Computed values

dimer-reconstructed Si(100)-(2×1) surface with each dimer atom capped by one H, etch step H2O2(g) → H2O (near the surface, with no covalent bond to it) + O (on its neighbour Si and the site's own Si), with the surface's Si-Si (the named bond) parted (the first reaction of H2O2 near the Si-Si back bond of (*Si)SiF3; once the site has reacted with 2 HF), 1.18 nm² surface cell by rev-vdW-DF2//r2SCAN+rVV10 (remark: r2SCAN+rVV10 missed its lab check on barriers; another bond may react more easily) => activation energy from the adsorbed state 0.44 eV, transition state energy with respect to the separated reactants 0.14 eV, E<sub>a</sub>,rev 5.47 eV, E<sub>a</sub>,overall (largest rise from any state to a later one) 0.44 eV
amorphous SiO<sub>2</sub> with 4.1 OH/nm², reaction O-[C4H12NSi]* + Hf(OtBu)4 → O-Hf(OtBu)3* + [C4H12NSi]OtBu (Hf(OtBu)4 = tetrakis(tert-butoxo)hafnium) at a full inhibitor layer of bis(dimethylamino)dimethylsilane (bound by SiMe2(NMe2)2 + H* → SiC4H12N* + C2H7N; 2.1 per nm²), less one molecule per cell,, 1.45 nm² supercell by HSE06-D3(BJ)//r2SCAN+rVV10 (remark: not checked against measurements; crowded by its periodic images; from a constrained structure, not a true saddle; one patch of a glass that a learned potential made; the reference layer relaxed to a lower form; the slab has a lower form) => activation barrier from the adsorbed state 2.10 eV
Ru (10-10), bare, reaction aniline → C6H6N* + H* (by C-H scission), 0.92 nm² supercell by optB88-vdW//r2SCAN+rVV10 (remark: r2SCAN+rVV10 missed its lab check on barriers; its electronic state is in doubt; r2SCAN+rVV10's magnetism here may be an artefact) => activation barrier from the adsorbed state 0.36 eV, E<sub>TS</sub> relative to the separated reactants -2.25 eV
otherwise Cl-covered Ge(001)-2×1, reaction AsH3(g) → AsH2* + H* (dissociative adsorption) at the two atoms of one dimer (bare Ge and bare Ge), 2.56 nm² cell by rev-vdW-DF2//r2SCAN+rVV10 (remark: r2SCAN+rVV10 missed its lab check on barriers) => activation energy from the adsorbed state 0.89 eV, E<sub>TS</sub> relative to separated reactants -0.18 eV, reverse reaction barrier 1.36 eV
non-crystalline Si<sub>3</sub>N<sub>4</sub> with 4.3 surface NH<sub>2</sub> and 4.3 surface NH per square nanometer, reaction NH2* + triazole → C2H2N3* + NH3 (triazole = 1,2,4-triazole), 1.16 nm² supercell by rev-vdW-DF2//r2SCAN+rVV10 (remark: r2SCAN+rVV10 missed its lab check on barriers; a lower path may exist; its edge-sharing tetrahedra may be unusually reactive; one patch of a glass that a learned potential made; the slab has a lower form) => activation barrier from the adsorbed state 1.33 eV, E<sub>TS</sub> relative to the separated reactants 0.30 eV
AlN(10-10) with adsorbed NH<sub>2</sub> (one per top Al) and H (one per top N), reaction N-H* + AlMe3 → N-AlMe2* + CH4 (first ligand exchange), 0.93 nm² surface cell by HSE06-D3(BJ)//r2SCAN+rVV10 (remark: r2SCAN+rVV10 missed its lab check on barriers; a higher saddle may lie on the way; other bonds change too) => activation energy from the adsorbed state 1.15 eV, E<sub>TS</sub> relative to separated reactants -0.39 eV, energy barrier of the reverse surface reaction, from adsorbed products 0.84 eV
bare cubic TaN(100), distorted, reaction HfI4 → HfI3* + I*, 1.54 nm² supercell by r2SCAN+rVV10 (remark: this method missed its lab check on barriers; its electronic state is in doubt; the ideal slab's distortion is peculiar to this cell) => activation barrier from the adsorbed state 0.67 eV
a-HfO<sub>2</sub>, reaction Hf-O + H2 → Hf-H + H-O of one molecule with one Hf-O bond, one typical reaction site, bond length 2 Å, first shell of the attacked Hf: 5 O, of the leaving O: 4 Hf at 102°, 108° and 123° to the bond by PBE0-D3(BJ) on r2SCAN+rVV10 geometries (remark: barely checked against measurements; a learned potential made the glass; other bonds change too; probably about 0.2 eV too low, to judge by coupled cluster on molecules; the search is unsure in glasses with a metal; includes the molecule's move from another atom, where it may react more easily; the attacked bond doesn't fully break; a higher saddle may lie on the way) => activation barrier ΔE‡ referenced to the molecule's most stable precursor state at the bond 0.64 eV
H-covered Ge(001)-2×1, with its top layer of Si, reaction H* + H* → H2(g) (recombinative desorption; both atoms leave one Si atom) with both atoms from the first of two neighbouring top atoms that aren't dimerised (SiH-H and SiH-H), 2.56 nm² surface cell by HSE06-D3(BJ)//r2SCAN+rVV10 (remark: r2SCAN+rVV10 missed its lab check on barriers; the saddle covers only part of the step) => energy barrier 2.02 eV, energy barrier of the reverse surface reaction, from adsorbed products 0.33 eV
bare (100) face of TiN, reaction [C4H9S]* + Ru(EtCp)(dmpd) → dmpd* + [C4H9S]Ru(EtCp) (Ru(EtCp)(dmpd) = (2,4-dimethylpentadienyl)(ethylcyclopentadienyl)ruthenium) at a full inhibitor layer of butanethiol (bound by BuSH → C4H9S* + ½ H2; 5.6 per nm²), less one molecule per cell,, 1.78 nm² supercell by r2SCAN+rVV10 (remark: not checked against measurements; from a constrained structure, not a true saddle; its electronic state is in doubt; the reference layer relaxed to a lower form) => activation barrier from the adsorbed state 5.78 eV
Si(001)-2x1:H containing one C atom in the subsurface position right below the reaction site, reaction BH3(g) + H* → BH2* + H2(g) (exchange with a surface group; the two bonds swap partners) at a surface Si atom, 2.36 nm² surface cell by r2SCAN+rVV10 (remark: not checked against measurements; a barrierless path may exist; a higher saddle may lie on the way; the saddle covers only a later part of the step; the saddle may be that of another motion) => barrier height with respect to the start of the path 0.45 eV, E<sub>TS</sub> relative to separated reactants -0.11 eV, energy barrier of the reverse surface reaction, from adsorbed products 0.16 eV
otherwise H-covered Ge(001) with a (2×1) reconstruction, reaction BH3(g) → BH2* + H* (dissociative adsorption; BH2 goes to the Sn atom and H to the Ge atom) at the two atoms of one dimer (bare Ge and bare Sn), 2.56 nm² surface cell by rev-vdW-DF2//r2SCAN+rVV10 (remark: r2SCAN+rVV10 missed its lab check on barriers) => activation energy from the adsorbed state 0.30 eV, E<sub>TS</sub> relative to separated reactants -0.76 eV, reverse reaction barrier 0.36 eV
alpha-AlF<sub>3</sub> (01-12), 6-fold coordinated site, ligand transfer F* + SiCl4 → Cl* + SiFCl3, which hands Cl to a top Al atom (originally bonded to 6 F; already with 2 Cl in place of as many F), 1.92 nm² surface cell by RPBE//r2SCAN+rVV10 (remark: r2SCAN+rVV10 missed its lab check on barriers; the products lie above the transition state; the saddle covers only part of the step) => activation energy from the adsorbed state 1.09 eV, transition state energy with respect to the separated reactants 1.51 eV
amorphous hydrogenated silicon with 10 at.% hydrogen content (simulated as H<sub>12</sub>Si<sub>108</sub>), reaction Si-H + H2 → Si-H + H2 of one molecule with one Si-H bond, mean from a sample of 3 typical bonds by rev-vdW-DF2 on r2SCAN+rVV10 geometries (remark: barely checked against measurements; a learned potential made the glass; probably about 0.2 eV too low, to judge by coupled cluster on molecules) => activation barrier ΔE‡ referenced to the molecule's most stable precursor state at the bond 2.21 eV
uncovered Mo(110) surface, etch step CCl4(g) → CCl (on 3 Mo) + 3 Cl (each on 3 Mo) (CCl4 breaking its C-Cl bond), 1.12 nm² surface cell by r2SCAN+rVV10 (remark: not checked against measurements; no saddle was found) => reaction barrier with respect to the path's starting point 0.00 eV